| crystal | space group | method | remark | energy of mixing from GaSbO4 and AlSbO4 in the Pnc2 structure [meV/atom] |
|---|---|---|---|---|
| ordered Al0.25Ga0.75SbO4 | C2 | hybrid DFT (HSE06) | doubtful: it includes the strain energy of another functional's geometry | 1.501 |
| AlGaSb2O8 | P2 | DFT (r2SCAN) | - | 0.758 |